Simulation summary

compound  case  method  remark  O K-edge XANES peak height (absolute cross section, peak 1 of 4) [Mb]  O K-edge absorption cross section at the 2nd of 4 peaks [Mb]  O K-edge absorption cross section at the 3rd of 4 peaks [Mb]  oxygen K-edge X-ray absorption cross section at peak 4 of 4 [Mb]
InGaZnO4 (amorphous, low density, 4.75 g/cm³)  O atom (neighbours Zn at 1.87 Å (which has 3 O), In at 2.09 Å (5 O), In at 2.10 Å (5 O)), defect-free, melt-quenched sample 4, broadened by 1 eV, energy scale aligned to the experimental peak of ZnO  r2SCAN with a full core hole  not checked against measurements; a learned potential made the glass  0.90  0.74  0.63  0.60